First-principles data

* Σ7 (321)[-111] symmetric tilt grain boundary in diamond-cubic Si: HSE06 (remark: not checked against measurements) grain boundary formation energy 0.718 J/m^2
* (42-63) twin boundary in MoP with the WC structure: RPBE (remark: not checked against measurements) grain boundary formation energy 1.744 J/m^2
* Σ9 (7 7 10)/(-1 -1 14)[1-10] asymmetric tilt grain boundary in bcc Mo: PBEsol (remark: the same calculation in r2SCAN missed its lab check) grain boundary formation energy 2.224 J/m^2
* Σ33 (554)/[1-10] symmetric tilt boundary of bcc-W: PBEsol (remark: the same calculation in r2SCAN missed its lab check) grain boundary formation energy 2.648 J/m^2
* Σ3 (112)[1-10] symmetric tilt grain boundary in fcc Cu: r2SCAN (remark: this method missed its lab check) GBE 0.657 J/m^2, excess volume per unit area 0.10 Å
* Σ57 (871)[-111] symmetric tilt grain boundary in fcc Al: RPBE (remark: the same calculation in r2SCAN missed its lab check; may depend on the cell's size) grain boundary formation energy 0.346 J/m^2
* the asymmetric 50.1° grain boundary (2 -3 0)/(-2 8 -7) (Σ39) in fcc Ir: r2SCAN (remark: not checked against measurements) GBE 1.88 J/m^2
* asymmetric 26.5° grain boundary (7 -12 4)/(-13 -6 2) (Σ19) in fcc Rh: r2SCAN (remark: not checked against measurements) GBE 1.74 J/m^2
* the asymmetric 88° grain boundary (9 2 -1)/(-4 3 -19) in C11b MoSi2: PBEsol (remark: not checked against measurements) GBE 2.24 J/m^2
* asymmetric 48.2° grain boundary (5 -7 1)/(-1 -1 1) (Σ15) in fluorite CoSi2: PBEsol (remark: not checked against measurements) GBE 1.04 J/m^2
* Σ = 13 (320) symmetrical tilt boundary about [001] in b.c.c. niobium: PBEsol (remark: the same calculation in r2SCAN missed its lab check) grain boundary formation energy 0.999 J/m^2
* Σ41 (338)[1-10] symmetric tilt grain boundary in bcc Ta: PBEsol (remark: the same calculation in r2SCAN missed its lab check; may depend on the cell's size) grain boundary formation energy 1.200 J/m^2
* asymmetric 33.6° grain boundary (-2 -13 5)/(-3 -3 2) (Σ33) in CsCl-type RhAl: r2SCAN (remark: not checked against measurements) GBE 1.69 J/m^2
* the (10-12) twin boundary in WC-type WC: PBEsol (remark: not checked against measurements) grain boundary formation energy 2.373 J/m^2
* asymmetric 35.4° grain boundary (1 -4 1)/(-11 -4 5) (Σ27) in L12 Al3Li: RPBE (remark: not checked against measurements) GBE 0.58 J/m^2
* (10-13)[1-210] symmetric tilt grain boundary in AlB2-type TiB2: r2SCAN (remark: not checked against measurements) GBE 2.694 J/m^2, excess volume per unit area 0.30 Å
* Σ19 (331)[1-10] symmetric tilt grain boundary in diamond-cubic C: PBEsol (remark: not checked against measurements) grain boundary formation energy 1.761 J/m^2
* (023) twin in C54-type TiSi₂, cell setting with a < b < c: r2SCAN (remark: not checked against measurements) GBE 1.582 J/m^2, excess volume per unit area 0.25 Å
* the Σ13 (510)[001] symmetric tilt grain boundary in diamond-cubic Ge: r2SCAN (remark: not checked against measurements; may depend on the cell's size) grain boundary formation energy 0.614 J/m^2, excess volume per unit area 0.18 Å
* Σ77 (8-23)[11-2] symmetric tilt grain boundary in CsCl-type RuAl: r2SCAN (remark: not checked against measurements) GBE 1.832 J/m^2, excess volume per unit area 0.31 Å
* (21-31) twin boundary in TaN with the WC structure: RPBE (remark: not checked against measurements) grain boundary formation energy 2.483 J/m^2
* asymmetric 61.9° grain boundary (1 -5 5)/(-7 -1 1) (Σ17) in CsCl-type NiAl: RPBE (remark: not checked against measurements) GBE 1 J/m^2
* the asymmetric 19° grain boundary (5 2 -7 -16)/(1 5 -6 -17) in hcp Ru: PBEsol (remark: not checked against measurements) GBE 2.32 J/m^2
* asymmetric 50.1° grain boundary (2 -3 0)/(-2 8 -7) (Σ39) in CsCl-type IrAl: RPBE (remark: not checked against measurements) GBE 1.38 J/m^2
* the (20-21)[1-210] symmetric tilt grain boundary in hcp Re: PBEsol (remark: the same calculation in r2SCAN missed its lab check) grain boundary formation energy 1.018 J/m^2
* TiSi grain boundary (FeB structure type, asymmetric, 56°, planes (5 -1 2)/(2 -1 -1)): r2SCAN (remark: not checked against measurements; a lower structure may exist) GBE 1.59 J/m^2
* (30-34)[1-210] STGB in hcp Ti: r2SCAN (remark: this method missed its lab check) GBE 0.67 J/m^2, excess volume per unit area 0.06 Å
* sigma 9 asymmetric [1-10] tilt boundary between the (111) and (-1-15) faces of two fcc Au grains: r2SCAN (remark: this method missed its lab check) GBE 0.31 J/m^2, excess volume per unit area 0.31 Å
* Σ17(334)[1-10] STGB in bcc Fe: PBEsol (remark: the same calculation in r2SCAN missed its lab check; the boundary has opposed moments) grain boundary formation energy 1.828 J/m^2
* NiSi grain boundary (MnP structure type, asymmetric, 64°, planes (-1 -3 5)/(-2 0 1)): PBEsol (remark: not checked against measurements) GBE 1.19 J/m^2
* the Σ5 (210)[001] symmetric tilt grain boundary in θ-CuAl2: RPBE (remark: not checked against measurements) grain boundary formation energy 0.333 J/m^2
* Σ67 (337)[1-10] symmetric tilt grain boundary in rock-salt ZrN: r2SCAN (remark: not checked against measurements; a lower structure may exist) GBE 2.28 J/m^2, excess volume per unit area 0.61 Å